Task: estimate the r2SCAN ΔSCF on r2SCAN+rVV10 geometries result for a surface N atom (bonded to 5 Ti, and to Si of the adsorbate; 0.1 Å above the adsorbate-free surface's top heavy atom) beside intact adsorbed SiH2Cl2 on pristine TiN(100) (adsorption density 0.86 nm⁻²) (remark: its lab check passed, but had no case like this; at best metastable, as a reacted form is lower).
Answer: nitrogen 1s electron binding energy below the Fermi level after calibration against a single experimental peak 397.59 eV, N 1s CLS relative to the substrate component 0.38 eV, initial-state N 1s chemical shift referenced to the substrate signal 0.05 eV and final-state component of the N 1s CLS (referenced to the substrate line) 0.33 eV

Q: What does HSE06 ΔSCF on r2SCAN+rVV10 geometries give for a surface N atom (bonded to 3 Si; 2.4 Å below the surface's top heavy atom; one of 12 alike) of (10-10) face of beta-Si3N4 bearing 4.5 NH2 and 4.5 NH species per square nanometre (remark: its lab check passed, but had no case like this)?
A: The N 1s CEBE (vs. vacuum, calibrated to one measured line) is 401.55 eV and the N 1s CLS relative to the substrate component is 0.15 eV.

Task: estimate the r2SCAN ΔSCF on r2SCAN+rVV10 geometries result for an N atom (bonded to 2 H and N, and to Cu of the surface; one of 2 alike) of intact adsorbed N2H4 on pristine Cu(111) (adsorption density 1.14 nm⁻²).
Answer: nitrogen 1s electron binding energy below the Fermi level after calibration against a single experimental peak 400.97 eV

Task: estimate the r2SCAN ΔSCF on r2SCAN+rVV10 geometries result for an N atom (in H3N2; bonded to H and N, and to 2 Ru of the surface) of the adsorbed product of the step N2H4 → NHNH2* + H* (N2H4 dissociates at a bond to H) on (2×2)-O/Ru(0001) (0.25 ML, hcp hollow) (adsorption density 0.99 nm⁻²) (remark: the product may have lower forms).
Answer: nitrogen 1s electron binding energy below the Fermi level after calibration against a single experimental peak 399.32 eV

Q: What does PBEsol ΔSCF on r2SCAN+rVV10 geometries give for a surface N atom (bonded to H and 3 Al; level with the adsorbate-free surface's top heavy atom) beside reacted H2O (split into OH (on Al) and H (on N)) on pristine AlN(10-10) (adsorption density 1.08 nm⁻²) (remark: its lab check passed, but had no case like this; other products may be lower)?
A: The N 1s XPS binding energy referred to the vacuum level of the surface before adsorption and calibrated to a single measured peak is 402.42 eV and the N 1s CLS relative to the substrate component is 1.06 eV.

Q: What does PBEsol ΔSCF on r2SCAN+rVV10 geometries give for an N atom (in C4H12NO3Si; bonded to 2 C and Si; accepting an H bond from O) of the adsorbed product of the step O-SiMe2(NMe2)* + O3 → O-SiMe2(NMeCH2-OOOH)* (earlier: SiMe2(NMe2)2 binds at O-H and loses NMe2 as HNMe2) on hydroxylated α-cristobalite SiO2(101) (single silanols, 4.9 OH/nm²) (adsorption density 0.61 nm⁻²) (remark: its lab check passed, but had no case like this; the product may have lower forms)?
A: The N 1s XPS binding energy referred to the vacuum level of the surface before adsorption and calibrated to a single measured peak is 404.87 eV.

Task: estimate the r2SCAN ΔSCF on r2SCAN+rVV10 geometries result for an N atom (in C9H24HfN3; bonded to 2 C and Hf, and to Si of the surface) of the adsorbed product of the step Hf(NEtMe)4 → Hf(NEtMe)3* + NEtMe* on clean Si(100)-p(2×2) with buckled dimers (adsorption density 0.85 nm⁻²) (remark: its lab check passed, but had no case like this; the product may have lower forms).
Answer: N 1s XPS binding energy referred to the vacuum level of the surface before adsorption and calibrated to a single measured peak 404.41 eV

Q: What does HSE06 ΔSCF on r2SCAN+rVV10 geometries give for an N atom (bonded to 2 C, and to Al of the surface) of intact adsorbed pyridine on pristine α-Al2O3(0001) (adsorption density 0.73 nm⁻²) (remark: less sure, as electrons probably drifted into a level that the hole pulls down)?
A: The N 1s XPS binding energy referred to the vacuum level of the surface before adsorption and calibrated to a single measured peak is 406.04 eV.

Task: estimate the RPBE ΔSCF on r2SCAN+rVV10 geometries result for an N atom (in C4H12N2Sn; bonded to 2 C and Sn, and to W of the surface) of reacted Sn(NMe2)4 (split into C4H12N2Sn (on W) and 2 × C2H6N (on W)) on pristine W(110) (adsorption density 0.88 nm⁻²) (remark: its lab check passed, but had no case like this; other products may be lower).
Answer: nitrogen 1s electron binding energy below the Fermi level after calibration against a single experimental peak 398.52 eV

Task: estimate the r2SCAN ΔSCF on r2SCAN+rVV10 geometries result for an N atom (bonded to 2 C and Ti; N-C 1.43 to 1.44 Å, N-Ti 1.95 Å) of intact adsorbed Ti(NMe2)4 on bare RuAl(110) (coverage 1.00 per nm²) (remark: its lab check passed, but had no case like this).
Answer: nitrogen 1s electron binding energy below the Fermi level after calibration against a single experimental peak 398.12 eV

Q: What does HSE06 ΔSCF on r2SCAN+rVV10 geometries give for an N atom (bonded to 2 C) of gaseous N-methylmethanimine (MeNCH2) (isolated molecule)?
A: The N 1s CEBE (vs. vacuum, calibrated to one measured line) is 405.20 eV and the ΔBE(N 1s) vs. gas-phase NH3 (reference N bonded to 3 H) is -0.32 eV.

Q: What does r2SCAN ΔSCF on r2SCAN+rVV10 geometries give for an N atom (in C6H18HfN3; bonded to 2 C and Hf) of reacted Hf(NMe2)4 (split into C6H18HfN3 (on Hf and O) and C2H7N (with H from the slab, with no bond to the surface)) on monoclinic HfO2(-111) hydroxylated to 2.3 bridged and 2.3 terminal OH groups/nm² (adsorption density 0.76 nm⁻²) (remark: its lab check passed, but had no case like this; other products may be lower)?
A: The N 1s XPS binding energy referred to the vacuum level of the surface before adsorption and calibrated to a single measured peak is 402.60 eV.